{"formula": "2H β-GaSe", "case": "-0.75% uniaxial strain along [1-100]", "xc": "LDA", "elastic strain energy [meV/atom]": 0.448, "uniaxial stress σ (positive in tension) [GPa]": -0.696}
{"formula": "NaAgLiSb", "sg": "P6₃mc, hexagonal", "case": "-0.5% biaxial strain in the (0001) plane", "xc": "PET-OMat-S (machine-learned potential)", "elastic strain energy [meV/atom]": 0.282, "mean in-plane stress (negative in compression) [GPa]": -0.406}